Simulation summary

With r2SCAN, we obtain for the neutral S vacancy (Vac(S)) (site 6 of 6) in Mo₃S₆Se₂V in Cm, monoclinic (24-atom simulation cell, with respect to the elemental phases) (remark: doubtful: it includes the strain energy of another functional's geometry) a defect formation energy of 2.77 eV. With PBEsol, we obtain for the neutral Mn vacancy (V(Mn)) in Cr₃FeMn₂O₈ in R-3m, rhombohedral (28-atom simulation cell, with respect to the elemental phases) (remark: doubtful: the run may have ended in a false, metastable or unconverged electronic or spin state) a defect formation energy of 1.91 eV. With PBEsol, we obtain for the neutral Nb vacancy (V(Nb)) (site 2 of 2) in C₃Nb₂Ta₄ in P3m1, trigonal (36-atom simulation cell, with respect to the elemental phases) a defect formation energy of 5.20 eV. Calculations on the neutral Mo vacancy (V(Mo)) (8-fold site) in Mo₂Ta₂W in Fmm2, orthorhombic (35-atom simulation cell, with respect to the elemental phases) with BEEF-vdW (remark: doubtful: it includes the strain energy of another functional's geometry) yield a defect formation energy of 3.89 eV. With SCAN+rVV10, we obtain for a neutral Si interstitial in Ge7Si7C2 in Cm (32-atom cell, from the pure elements) (remark: doubtful: it includes the strain energy of another functional's geometry) a defect formation energy of 1.20 eV. Calculations on a neutral H vacancy in RbGaPH in P3m1 (36-atom cell, from the pure elements) with AM05 (remark: doubtful: it includes the strain energy of another functional's geometry) yield a defect formation energy of 0.91 eV. With LDA, we obtain for a neutral O vacancy (next to 2 Ca and 4 Mg) in Ca3MgO4 in P4/mmm (32-atom cell, from the pure elements) (remark: doubtful: it includes the strain energy of another functional's geometry) a defect formation energy of 6.70 eV. With SCAN, we obtain for a neutral Ca vacancy in CaH2O2 in P-3m1 (45-atom cell, from the pure elements) (remark: doubtful: it includes the strain energy of another functional's geometry) a defect formation energy of 11.05 eV. Calculations on a neutral Sn interstitial (Snᵢ) in Ba₂O₆SnTi in Amm2, orthorhombic (30-atom simulation cell, with respect to the elemental phases) with PET-OMat-S (machine-learned potential) yield a defect formation energy of 8.39 eV. With LDA, we obtain for a neutral In-on-Sb antisite (In(Sb)) in InN₂SbTi₄ in P-6m2, hexagonal (32-atom simulation cell, with respect to the elemental phases) (remark: doubtful: it includes the strain energy of another functional's geometry) a defect formation energy of -0.06 eV. With r2SCAN+SOC, we obtain for the neutral Se vacancy (V(Se)) (3-fold site) in HfK₂Li₂Se₄ in C2/m, monoclinic (27-atom simulation cell, with respect to the elemental phases) (remark: doubtful: it includes the strain energy of another functional's geometry) a defect formation energy of 4.23 eV. With HSE06, we obtain for the neutral Nb vacancy (V(Nb)) in Nb₂NiPt in I4/mmm, tetragonal (36-atom simulation cell, with respect to the elemental phases) (remark: doubtful: it includes the strain energy of another functional's geometry) a defect formation energy of 2.44 eV. With MACE-MPA-0 (machine-learned potential), we obtain for a neutral Ag-on-In antisite (Ag(In)) (site 3 of 5) in Ag₃In₅Sn in Cm, monoclinic (27-atom simulation cell, with respect to the elemental phases) a defect formation energy of 0.11 eV. With r2SCAN, we obtain for a neutral Sc-on-Al antisite (Sc(Al)) (site 1 of 2) in Al₃Sc₅ in P4/mmm, tetragonal (in the scandium-rich limit, using a cell of 32 atoms) a defect formation energy of 0.31 eV. Calculations on neutral H in an interstitial position (Hᵢ) in SiTi₂ in P31m, trigonal (in the silicon-rich limit, using a cell of 27 atoms) with AM05 (remark: doubtful: it includes the strain energy of another functional's geometry) yield a defect formation energy of -0.55 eV. With LDA, we obtain for a neutral Sn interstitial (Snᵢ) in Mg₂PbS₄Sn in P2/m, monoclinic (32-atom simulation cell, with respect to the elemental phases) (remark: doubtful: it includes the strain energy of another functional's geometry) a defect formation energy of 2.66 eV. With PET-OMAD-S (machine-learned potential), we obtain for the neutral Si vacancy (V(Si)) in AgAu₅Si in P4/mmm, tetragonal (28-atom simulation cell, with respect to the elemental phases) a defect formation energy of 0.96 eV. With MACE-MPA-0+D3(BJ) (machine-learned potential), we obtain for a neutral O interstitial (Oᵢ) in KNbO₄Rb₂ in I-42m, tetragonal (32-atom simulation cell, with respect to the elemental phases) a defect formation energy of -0.27 eV. With HSE06, we obtain for the neutral N vacancy (V(N)) in Al₃N₂O₆Sc₃ in C2/m, monoclinic (28-atom simulation cell, with respect to the elemental phases) a defect formation energy of 4.57 eV. With r2SCAN, we obtain for the neutral Sc vacancy (V(Sc)) (site 1 of 2) in InN₇Sc₄Y₂ in C2/m, monoclinic (42-atom simulation cell, with respect to the elemental phases) a defect formation energy of 10.06 eV. With r2SCAN, we obtain for neutral O in an interstitial position (Oᵢ) in C₅Hf₂Nb₂W in R3m, rhombohedral (40-atom simulation cell, with respect to the elemental phases) (remark: doubtful) a defect formation energy of 1.95 eV. With PBEsol, we obtain for the neutral Se vacancy (V(Se)) (site 3 of 3) in Ag₂SSe₃SiSr in P1, triclinic (32-atom simulation cell, with respect to the elemental phases) a defect formation energy of 1.79 eV. Calculations on a neutral Bi-on-Ag antisite (Bi(Ag)) (site 2 of 2) in Ag₂BiCl₆Li in R3, rhombohedral (30-atom simulation cell, with respect to the elemental phases) with HSE06 (remark: doubtful: it includes the strain energy of another functional's geometry) yield a defect formation energy of 1.20 eV. Calculations on the neutral P vacancy (V(P)) (site 1 of 7) in AsNb₆P₇Ta₂ in Pm, monoclinic (32-atom simulation cell, with respect to the elemental phases) with r2SCAN yield a defect formation energy of 4.32 eV. Calculations on a neutral Sb interstitial (Sbᵢ) in antimony telluride iodide in C2/m, monoclinic (36-atom simulation cell, with respect to the elemental phases) with r2SCAN+D3(BJ) yield a defect formation energy of 1.96 eV. Calculations on the neutral Au vacancy (V(Au)) in Al₃AuSi₂Y₃ in P31m, trigonal (54-atom simulation cell, with respect to the elemental phases) with HSE06 (remark: doubtful: it includes the strain energy of another functional's geometry) yield a defect formation energy of 1.18 eV. Calculations on a neutral Sc-on-Te antisite (site 1 of 3) in Sc5SiTe5 in P-1 (33-atom cell, from the pure elements) with PBEsol yield a defect formation energy of 2.09 eV. With r2SCAN, we obtain for the neutral Ti vacancy (V(Ti)) in CuIr₂Ti in P4/mmm, tetragonal (32-atom simulation cell, with respect to the elemental phases) a defect formation energy of 4.69 eV. Calculations on the neutral Zr vacancy (V(Zr)) (site 1 of 2) in HfN₄Zr₃ in P-6m2, hexagonal (32-atom simulation cell, with respect to the elemental phases) with r2SCAN yield a defect formation energy of 4.17 eV. Calculations on a neutral Pd-on-Y antisite (Pd(Y)) in AgPdY₂ in P4/mmm, tetragonal (32-atom simulation cell, with respect to the elemental phases) with r2SCAN+SOC (remark: doubtful: it includes the strain energy of another functional's geometry) yield a defect formation energy of 0.30 eV. Calculations on a neutral Zr-on-Ti antisite (Zr(Ti)) in AuTiZr₂ in P4/mmm, tetragonal (32-atom simulation cell, with respect to the elemental phases) with PBEsol yield a defect formation energy of 0.01 eV. Calculations on the neutral Y vacancy (V(Y)) in B₁₂BaY in Fm-3m, cubic (56-atom simulation cell, with respect to the elemental phases) with r2SCAN+D3(BJ) yield a defect formation energy of 4.34 eV.